r2SCAN with HSE06 band edges run on AlHg2CuS4 (I-4), manganese substituting for copper (Mn(Cu)) (remark: further charges may be stable) finished: unpaired electron count at charge +1 = 5